ZnEt2 adsorbed on hydroxylated hexagonal La2O3(0001), with 10.0 OH per nm², coverage 0.83 × 10¹⁴ cm⁻², molecular state by rev-vdW-DF2//r2SCAN+rVV10 (remark: not checked against measurements; one of several forms of this termination; the surface is metastable, as it has a lower form) → E$_{ad}$ (negative values indicate attraction to the surface) -0.84 eV
BaSi (Cmcm), r2SCAN-optimized geometry with lattice parameters c < a < b by HSE06 + Boltzmann transport with a constant mean free path (remark: the same calculation in r2SCAN missed its lab check; the mean Hall coefficient's sign depends on the scattering that is assumed; so anisotropic that a polycrystal's value can lie far from the mean) → 295 K ordinary Hall coeff. (low field, B along a, − for electrons, + for holes) -44.3 ×10⁻¹⁰ m³/C, ordinary low-field Hall coefficient R$_{H}$ for B ∥ b at 295 K (negative for electrons) 67.3 ×10⁻¹⁰ m³/C, low-field ordinary Hall coefficient R$_{H}$ at 295 K for B ∥ c -58.1 ×10⁻¹⁰ m³/C, direction-averaged initial slope dρ_H/dB of the ordinary Hall resistivity at 295 K (negative if electron-like) -11.7 ×10⁻¹⁰ m³/C
aqueous oxidation of the Si-B bond of SiH2(OH)-BH3⁻ (a cluster model of boron-doped silicon) by HO2⁻, microsolvated by 3 additional waters, 1 mol/L etchant, concerted oxidation by ωB97M-V/SMD//B3LYP-D4 (remark: this method missed its lab check; continuum solvation is poor at so high a charge) → ΔG$_{RC}$ relative to isolated reactants (T = 25 °C) 18.1 kJ/mol, Gibbs energy of the transition state relative to the separated reactants (Si-O forms, B-O forms, Si-B breaks, O-O breaks and H transfer, 25 °C) 87.8 kJ/mol, product-complex free energy at 25 °C, referenced to the free reactants -470.7 kJ/mol
substrate-free Hf$_{0.5}$Zr$_{0.5}$O$_{2}$ film 8 cation layers thick, cut parallel to the (112) plane of the tetragonal P42/nmc crystal, indices defined for lattice constants 3.6, 3.6, 5.2 Å, hafnium and zirconium occupying alternate planes, double-sided adsorption with 2 H$_{2}$O per side in a 37 Å² cell by r2SCAN+rVV10 (remark: not checked against measurements) → bulk energy of the parent phase with respect to monoclinic P21/c bulk 94.9 meV per cation
the reaction Ru(Me-amd)2* + O* → Ru(CH3NC(CH3)NCH2)(Me-amd)* + OH* on Ru(10-11), Me-amd: N,N'-dimethylacetamidinate by harmonic transition-state theory on RPBE//rev-vdW-DF2 → base-10 logarithm of the per-site forward rate constant in s⁻¹ at 200 °C and unit coverages -0.5, base-10 logarithm of the per-site forward rate constant in s⁻¹ at 300 °C and unit coverages 1.8, base-10 logarithm of the per-site forward rate constant in s⁻¹ at 400 °C and unit coverages 3.5, log10 of the backward rate constant in site⁻¹ s⁻¹ at 300 °C and unit coverages 4.7
initially bare NiSi(010), in the setting Pnma, whose b is the shortest axis, after adsorbing 3.5 F per nm², reaction F(g) → F(surface), 1.13 nm² cell by r2SCAN+rVV10 (remark: not checked against measurements; the starting surface has a lower form) → mean reaction energy between zero coverage and this coverage -5.53 eV
amorphous In-Ga-Zn-O (In:Ga:Zn = 3:1:2), Ga atom (bonded to 4 O; 2.35 Å from the defect) at interstitial H (charge -1; as a hydroxyl; nearest metals Ga at 2.4 Å, In at 2.6 Å, In at 2.7 Å, Zn at 3.3 Å and In at 3.6 Å) by r2SCAN (remark: such values missed their lab check; a learned potential made the glass; it may ionize in a larger cell; metals trap two of the electrons, and in HSE06 such forms are almost never as stable as charge +1) → ⁷¹Ga NMR quadrupolar coupling parameter C_Q -18.3 MHz, quadrupole asymmetry parameter η 0.69
InGaZnO$_{4}$ (P2/m), V$_\text{Ga}$-H$_\text{i}$ pair, cation-ordered cell, M = 1 μB at charge +1, M = 0 μB at charge 0 by HSE06 (remark: one charge is never the lowest (negative U); the carrier changes its orbital on the way; from an extrapolated curve; such barriers missed their lab check, and real ones can be far lower) → classical barrier to hole trapping by the defect in charge state 0, from configuration-coordinate curves 0.00 eV
wurtzite AlN co-doped with Li (8.33% of cation sites) and Ta (8.33% of cation sites), zero pressure, one Al$_{40}$Li$_{4}$Ta$_{4}$N$_{48}$ SQS by r2SCAN (remark: not checked against measurements) → a-axis lattice constant 3.167 Å, c-axis lattice constant 4.961 Å
ordered Ga$_{0.125}$Al$_{0.875}$N (Cm), C$_\text{N}$, ordered alloy structure, 2a position with a local environment of 3 Al and 1 Ga, site–neighbour distances averaging 1.91 Å by HSE06 (remark: not checked against measurements) → PL FWHM (300 K, electron capture, initial charge 0) 0.58 eV
the reaction HCO* → CO* + H* on Al/Co-terminated CoAl(110) by harmonic transition-state theory on rev-vdW-DF2 (remark: this method missed its lab check on barriers; the saddle is mainly another motion than the bond's breaking) → log₁₀ of the forward rate constant k$_{f}$ (s⁻¹) at 200 °C 7.3, log₁₀ of the forward rate constant k$_{f}$ (s⁻¹) at 300 °C 8.4, log₁₀ of the forward rate constant k$_{f}$ (s⁻¹) at 400 °C 9.1, log10 of the backward rate constant in site⁻¹ s⁻¹ at 300 °C and unit coverages -3.6
RuF5(ad) + SiCl3(ad) → RuF4(ad) + SiCl3F(ad) on RuSi(110) (CsCl prototype, Ru/Si termination) by r2SCAN+rVV10//rev-vdW-DF2 (remark: the same calculation in rev-vdW-DF2 missed its lab check; only an estimate, as no saddle converged; further bonds break past the saddle) → E$_{a}$ relative to separately adsorbed reactants 1.15 eV
bond-breaking attack by water, assisted by H2NCH2CH2NH2, on the Si–O bond of the low-k SiOCH model cluster Si(CH$_{3}$)$_{3}$–OSiH$_{3}$ in the aqueous phase, 3 additional explicit water molecules, 1 M etchant, associative mechanism by PBE0-D3(BJ)/SMD//B3LYP-D4 (remark: this method missed its lab check) → ΔG$_{RC}$ relative to isolated reactants (T = 25 °C) 22.0 kJ/mol, ΔG$_{TS1}$ referenced to the separate reactants (Si–O bond making and H transfer, T = 25 °C) 90.7 kJ/mol, Gibbs free energy of the intermediate (adduct) relative to the separated reactants at 25 °C 85.9 kJ/mol, ΔG‡(TS2) with respect to the separated reactants for Si–O bond scission at 25 °C 88.6 kJ/mol, product-complex free energy at 25 °C, referenced to the free reactants 20.5 kJ/mol
β-Si3N4 (P63/m), As on N's site, charge -3, spin 1/2, on the N site with 3 Si at a mean 1.74 Å, about C1 symmetry, nucleus: Si with 4 N at 1.71 to 1.75 Å, 5.29 Å from the atom with the most spin by PBEsol on HSE06 geometries (remark: this charge is never the stable one) → net unpaired spin inside the atomic Voronoi polyhedron 0.004 electrons
uncovered Pt(111) substrate, one impact of a neutral 14.3 eV Xe atom, angle to normal: 45°, impact parameters: 1.34 Å and 1.03 Å (two top-layer Pt atoms), slab temperature: 0 K, depth origin: topmost host atom, positive downward by r2SCAN molecular dynamics (remark: one trajectory, not a mean) → distance from the impinging particle to its closest neighbor after 1.3 fs of simulation time 4.42 Å, distance from the impinging particle to its closest neighbor after 16.5 fs of simulation time 3.88 Å, distance from the impinging particle to its closest neighbor after 30.6 fs of simulation time 3.43 Å, distance from the impinging particle to its closest neighbor after 44.7 fs of simulation time 3.05 Å, distance from the impinging particle to its closest neighbor after 59 fs of simulation time 2.78 Å, distance from the impinging particle to its closest neighbor after 73.6 fs of simulation time 2.52 Å
gas-phase dissociation MeSO3H → CH2SO2OH + H, parent molecule: methanesulfonic acid by r2SCAN-D4//ωB97X-D3(BJ) (remark: not checked against measurements) → energy required to break the bond at T = 0 K 4.22 eV
isolated neutral Xe–Hf atom pair, collision: head-on, energy: CM frame, electronic state: lowest found by scalar-relativistic PBE0 (remark: not checked against measurements) → distance of closest approach at 300 eV 1.006 Å, distance of closest approach at 1000 eV 0.747 Å, distance of closest approach at 3000 eV 0.551 Å
ZrCp(NMe2)3 adsorbed on amorphous Al2O3 with 7.2 OH per nm², coverage 0.45 per nm², reacted: ZrC11H24N3 (with H from the surface, on O) by ωB97M-V//r2SCAN+rVV10 (remark: not checked against measurements; one small patch, and a learned potential made the glass; the surface is metastable, as it has a lower form; other products may be lower) → reactive adsorption energy from the gas (negative if exothermic) -2.56 eV
pseudomorphic Ta on bare θ-TaN(0001), ending in Ta, 3 atomic layers thick by r2SCAN+rVV10 (remark: the slab's magnetism may be an artefact) → vacuum level relative to the Fermi level 5.04 eV, d$_{min}$(first layer–Ta_sub) 2.85 Å, Bader atomic charge averaged over the first layer 0.03 e, surface-layer spin moment per atom, magnitude, from Hirshfeld analysis 0.00 Bohr magnetons, first moment of the top layer's d-projected DOS relative to E$_{F}$ 1.23 eV
antipolar Hf$_{0.5}$Zr$_{0.5}$O$_{2}$ (orthorhombic, Pbca, No. 61) with cation-site occupancies of 3.12% La and 3.12% Sc and a compensating O-site vacancy fraction of 1.56%, zero pressure, one Hf$_{15}$Zr$_{15}$LaScO$_{63}$ SQS by r2SCAN+rVV10 (remark: not checked against measurements) → calculated E$_{gap}$ (counting any defect levels) 4.19 eV
sinoite (Si$_{2}$ON$_{2}$), Pd$_\text{Si}$ by r2SCAN (remark: this charge state isn't settled) → net atomic charge of Pd from Bader analysis, defect charge state 0 1.16 e, net atomic charge of Pd from Bader analysis, defect charge state -2 0.75 e
Ga$_{2}$O$_{3}$ in the amorphous state, Ga atom (bonded to 4 O; 3.28 Å from the defect) at interstitial H (charge +1; as a hydroxyl; nearest metals Ga at 2.4 Å, Ga at 2.5 Å, Ga at 2.7 Å, Ga at 3.1 Å and Ga at 3.3 Å) by HSE06 on r2SCAN geometries (remark: such values missed their lab check; a learned potential made the glass; includes a lasting rearrangement of the glass) → ⁷¹Ga NMR quadrupolar coupling parameter C_Q -16.9 MHz
PtAl (P213), free-standing 1.71 nm thick (100) film, 14 atomic layers, both faces Al/Pt-terminated and cut 0.92 Å above the next Al/Pt layer, 300 K, current along the less conductive in-plane <100> axis by PBEsol + non-self-consistent spin-orbit coupling on rescaled r2SCAN geometries (remark: not checked against measurements) → G$_{ball}$/W 4.58 G₀/nm, ballistic conductance per unit area 0.208 ×10¹⁵ S/m², conductance per unit cross section relative to bulk in the ballistic limit 1.05, conductivity ratio σ/σ$_{bulk}$ assuming equal, constant relaxation times 0.984
monoanion [WF$_{7}$]⁻ in water solution, capped octahedral, singlet by B3LYP-D4/C-PCM with no outer waters → highest harmonic vibrational frequency 681 cm^-1